Computed values

an O vacancy in amorphous In-Ga-Zn oxide (In:Ga:Zn = 1:4:1), mean over sites; HISS (remark: a learned potential made the glass; leaves out levels buried in the valence band, so may be too shallow; some of its traps are shallow in r2SCAN, and may ionise in a larger cell); filled Kohn-Sham defect level relative to the conduction band minimum (charge 0) -2.57 eV
clean W(110) surface, MoO2Cl2 adsorbed on a full inhibitor layer of acetic acid (bound by AcOH → C2H3O2* + ½ H2; 7.4 per nm²), 1.48 nm² periodic slab, gas held at 10 Pa; transition-state theory on rev-vdW-DF2//r²SCAN+rVV10 (remark: not checked against measurements; the adsorbed precursor is ionized, so this holds only at about one per cell; with estimated vibrations); log10 of the equilibrium fractional coverage by the intact molecule, ignoring reactions (400 °C) -7.9
cubic nickel monoaluminide (space group Pm3̄m), freestanding [100]-oriented nanowire, 0.46 nm in diameter,, 4-atom Al₂Ni₂ repeat unit, axial transport at 300 K; r2SCAN (remark: not checked against measurements; the relaxation wasn't fully converged; magnetic here, unlike the bulk, perhaps spuriously; its moments gain little, and may vanish with more k-points); ballistic conductance (Fermi level shifted by -0.2 eV) 2.87 G₀; ballistic conductance (Fermi level shifted by -0.1 eV) 3.42 G₀; ballistic conductance (Fermi level shifted by +0.1 eV) 4.26 G₀; ballistic conductance (Fermi level shifted by +0.2 eV) 4.06 G₀
Si-Si bond oxidation by H₂O₂ in water (silicon cluster model SiH₂(OH)-Si(OH)₃), stepwise oxidation mechanism, 3 additional explicit waters, etchant concentration 1 mol/L; DLPNO-CCSD(T)/CBS//B3LYP-D4 plus ωB97M-V/SMD solvation (remark: this method missed its lab check; the change with temperature is unreliable); log10 of the Eyring rate per bond in s⁻¹ (80 °C, 1 mol/L of etchant) -2.8
SiCl₄ adsorbed on Ge(100)-(2×1) with one OH and one H per dimer, all OH on the same side of the row, undissociated, 0.78 molecules/nm²; RPA+rSE@PBEsol//r²SCAN+rVV10 (remark: not checked against measurements; probably bound too strongly, as single excitations are large; at best metastable, as a reacted form is lower in r2SCAN+rVV10); adsorption energy (negative if bound) -0.56 eV
bixbyite In2O3 (space group Ia-3), interstitial N, in the lowest form on its migration path; HSE06 (remark: a rival form or path lies close; not checked against measurements); relaxation volume (charge +3, Fermi level at the valence band top) 17.8 Å³; relaxation volume (charge +3, Fermi level at the conduction band bottom) 35.6 Å³
adsorbed Co monomer on Ru(0001) with a quarter monolayer of Co alloyed into the top layer; r²SCAN+rVV10 (remark: this method missed its lab check on metal adatoms; the added element's arrangement is assumed); adsorption energy from the free atom (negative if bound) -4.046 eV
polar orthorhombic (Pca21) HfO₂ with Dy on 6.25% of the cation sites and compensating vacancies on 1.56% of the O sites, relaxed lattice parameters and positions (zero stress), one Hf₃₀Dy₂O₆₃ SQS, no configurational averaging; LDA; mean static permittivity (at fixed strain) 21.2; static permittivity along the long axis a (at fixed strain) 18.9; static permittivity along b (at fixed strain) 23.0; static permittivity along the polar axis c (at fixed strain) 21.9
a-Si₃N₄, reaction Si-N + HF → Si-F + H-N of one molecule with one Si-N bond, one bond chosen for a low-lying TS, d(Si–N) = 1.66 Å, ∠Si–N–Si = 113° and 121° from this bond, 4 N on the attacked Si, 3 Si on the leaving N; r²SCAN+rVV10 (remark: this method missed its lab check on reaction energies; a learned potential made the glass; the attacked bond doesn't fully break); free energy of reaction (each gas at 1 bar, 25 °C) -1.19 eV; free energy of reaction (each gas at 1 bar, 400 °C) -0.60 eV; free energy of reaction (each gas at 1 bar, 900 °C) 0.18 eV
unimolecular decomposition of SiBr₂I(g) to SiBrI(g) and Br(g); PBE0-D3(BJ)//ωB97X-D3(BJ) (remark: not checked against measurements); bond dissociation energy at 0 K 2.41 eV
wurtzite gallium(III) nitride (space group P6₃mc), arsenic-on-nitrogen substitution (As_N), spin state with total moment 1 μB for defect charge +1 and 0 μB for defect charge 0; HSE06 (remark: such barriers missed their lab check, and real ones can be far lower); classical capture barrier from the configuration-coordinate curves (electron capture at charge +1) 2.08 eV; classical capture barrier from the configuration-coordinate curves (hole capture at charge 0) 0.00 eV; Marcus capture barrier (hole capture at charge 0) 0.00 eV
amorphous oxide of Ga and Zn in the atomic ratio 1:1, Zn atom (bonded to 4 O; 2.49 Å from the defect) at interstitial H (charge +1; as a hydroxyl; nearest metals Zn at 2.3 Å, Zn at 2.4 Å, Zn at 2.5 Å, Zn at 2.8 Å and Zn at 3.2 Å); r2SCAN (remark: such values missed their lab check; a learned potential made the glass); quadrupole coupling C_Q of ⁶⁷Zn -7.8 MHz; field-gradient asymmetry η 0.43
atomic O on Pt(111); rev-vdW-DF2; shortest bond from adsorbate O to surface Pt 2.04 Å
near-interfacial V_O center in the Al₂O₃ (amorphous)/β-Ga₂O₃(2̄01) stack, 5.4 Å into the amorphous Al2O3 from interface 2, at a site bonded to 3 Al, Fermi level at the VBM of β-Ga2O3, against O2 molecules; HISS (remark: one site in one model; not converged with the cell's size; a lower structure may be missing; not checked against measurements); formation energy (charge +2) -4.11 eV
*CH₃NH₂ → *CH₃NH + *H on the Ni/Si-terminated NiSi(111) facet; optB88-vdW//rev-vdW-DF2 (remark: not checked against measurements); reaction energy (each species adsorbed separately) -0.45 eV
intermediate in the aqueous cleavage of the Si-O bond of Si(OSiH3)2(OH)-OSiH3 (a cluster model of SiO2) by F⁻ with NH4⁺, 3 further explicit waters, etchant at 1 mol/L, its parts already together, associative path; at this point: adduct; B3LYP-D4/C-PCM; Si-O distance (bond to the leaving group) 1.774 Å; Si-F distance (new bond) 1.726 Å; angle between the new bond and the bond to the leaving group 179 degrees
amorphous InGaZnO4 of low density (4.75 g/cm³), O atom (bonded to 2 In and 1 Ga; 3.37 Å from the defect) at an O vacancy (charge 0; the missing O was bonded to 2 In and 1 Ga; nearest metals In at 1.5 Å, Ga at 1.9 Å, Zn at 3.0 Å, In at 3.1 Å and Ga at 3.4 Å); HSE06 on r²SCAN geometries (remark: such values missed their lab check; a learned potential made the glass; includes a lasting rearrangement of the glass); quadrupole coupling C_Q of ¹⁷O 5.50 MHz
α-quartz silicon dioxide, hydrogen–oxygen complex (Hᵢ–Oᵢ), defect charge +1, C1 point symmetry; HSE06 at r²SCAN's lattice; distance H···O (to the nearest acceptor that the defect's H faces) 1.621 Å; bond length O-H (at the defect) 0.996 Å
LiNbO3-type lithium tantalate, sodium-on-tantalum substitution (Na_Ta), using elemental reference phases for the atomic chemical potentials; rev-vdW-DF2 with HSE06 band edges (remark: not checked against measurements); formation energy with Fermi level in mid gap 8.65 eV; most stable charge with Fermi level in mid gap -4 e
hydroxylated rutile SnO2(110), with 4.7 terminal OH and 4.7 bridging OH per nm², after replacing 0.8 OH per nm² by Cl, simulation cell with a 1.29 nm² cross-section parallel to the surface; r²SCAN+rVV10 (remark: sensitive to the slab's thickness); highest occupied level of the slab's upper half (relative to vacuum) -7.60 eV; lowest unoccupied level of the slab's upper half (relative to vacuum) -5.40 eV
a single Au adatom on Mo(110); PBEsol (remark: the same calculation in r2SCAN+rVV10 missed its lab check on metal adatoms); adsorption energy from the free atom (negative if bound) -4.071 eV
gas-phase reaction Zr(MeCp)2Me(OMe) → Zr(MeCp)2HMe + HCHO; PBE0-D3(BJ); magnitude of the transition state's imaginary frequency 66 cm-1; C-H distance in the transition state (breaking bond) 2.117 Å; Zr-O distance in the transition state (breaking bond) 3.459 Å; Zr-H distance in the transition state (forming bond) 1.875 Å
gas-phase reaction BiF2 → BiF + F; PBE0-D3(BJ); Bi-F distance to the leaving ligand in the reactant 2.004 Å; total Wiberg-Mayer bond order to the leaving ligand 0.67; relaxed force constant of the bond that breaks 333 N/m; Bader charge on the leaving ligand in the reactant -0.69 e; electronic dissociation energy to unrelaxed fragments 410 kJ/mol
an isolated pair of neutral F and Zr atoms, lowest electronic state found, relative to the separate atoms; scalar-relativistic r²SCAN (remark: not checked against measurements; r2SCAN's free Zr atom has a configuration that isn't the lowest in CCSD(T)); interaction energy (0.8 Å apart) 135.7 eV; interaction energy (0.9 Å apart) 78.29 eV; interaction energy (1 Å apart) 45.61 eV; interaction energy (1.1 Å apart) 26.07 eV; interaction energy (1.2 Å apart) 13.72 eV; interaction energy (1.3 Å apart) 5.653 eV
the gas-phase silylation In(CH3)3 + SiH4 → In(SiH3)(CH3)2 + CH4; ωB97X-D3(BJ); In-C distance (reacting bond in the first reactant) 2.15 Å; In-C Mayer bond order (reacting bond in the first reactant) 1.03; Hirshfeld charge on the In in the first reactant 0.60 e; H-Si distance (reacting bond in the second reactant) 1.48 Å; H-Si Mayer bond order (reacting bond in the second reactant) 0.96
the reaction AlH(CH3)2Cl* + RhCl2* → AlH(CH3)Cl* + Rh(CH3)Cl2* on Al/Rh-terminated RhAl(110); rev-vdW-DF2 (remark: this method puts whole depositions too far uphill; a bond is so stretched that an adsorbate may be little more than its pieces); reaction energy (each species adsorbed separately) 0.10 eV
an O vacancy near the interface of amorphous HfO2 on amorphous In2O3, 2.0 Å into the amorphous HfO2 from interface 1, total charge +2, reaction: H in the O vacancy + H on a nearby anion → the vacancy + H2; HISS (remark: one path at one site in one model; the H2 is bound to the site; the end is hardly a minimum; not checked against measurements); reverse barrier 0.03 eV; reaction energy (final less initial state) 1.11 eV
LiSnS2 (space group R-3m), r2SCAN structure; r²SCAN + SOC (remark: the lattice has imaginary phonons at 295 K in one or more functionals); product ρλ of resistivity and mean free path (constant mean free path, along a) 19.1 ×10⁻¹⁶ Ω m²; product ρλ of resistivity and mean free path (constant mean free path, along c) 23.6 ×10⁻¹⁶ Ω m²; product ρλ of resistivity and mean free path (constant mean free path, from the conductivity's mean over directions) 20.4 ×10⁻¹⁶ Ω m²
amorphous Al2O3 with 7.2 OH per nm², etch step HF(g) → F (on 1 Al) + H (on 1 O) (HF splitting its H-F bond, starting over Al and O), 1.11 nm² cell; ωB97M-V//r²SCAN+rVV10 (remark: not checked against measurements; one patch of a glass that a learned potential made; the surface is metastable, as it has a lower form); adsorption energy before reaction (negative if bound) -0.90 eV; reaction energy (from the separated reactants to the product) -1.01 eV; energy of the same dissociation (from the separated reactants to its lowest product found, which may be bonded otherwise than in the equation) -1.29 eV
the reaction SiH4* + Cl* → SiH3* + HCl* on Si-terminated tetragonal WSi2(112); rev-vdW-DF2 (remark: this method missed its lab check); activation barrier from the separately adsorbed reactants 1.49 eV
ferroelectric LN (space group R3c), tantalum-on-lithium substitution (Ta_Li), at the chemical-potential limit giving the lowest formation energy, Δμ(Ta) = -2.05 eV, Δμ(Li) = -2.02 eV (elemental references); r²SCAN with HSE06 band edges (remark: not checked against measurements); formation energy with Fermi level at valence band top (charge +4) -14.60 eV; formation energy with Fermi level at valence band top (charge +2) -6.09 eV; formation energy with Fermi level in mid gap -4.54 eV
clean RuAl(110) slab, surface Ru atom (bonded to 6 Al and 4 Ru, and to F and B of the adsorbate; 0.1 Å above the adsorbate-free surface's top heavy atom; one of 2 alike) beside intact adsorbed BF3, surface coverage 1.00 nm⁻²; r²SCAN+rVV10; shortest bond length Ru-Al 2.57 Å; longest bond length Ru-Al 2.62 Å; shortest bond length Ru-Ru 2.97 Å; longest bond length Ru-Ru 3.02 Å; bond length Ru-F (to the adsorbate) 2.41 Å; bond length Ru-B (to the adsorbate) 2.44 Å